Simulation summary

Formula	System	Theory	Remark	ΔE_mix vs. isostructural 2D MoSTe and 2D WSTe [meV atom⁻¹]
Mo2WS3Te3	atomically thin sheet	DFT-PBEsol	doubtful: it includes the strain energy of another functional's geometry	-2.612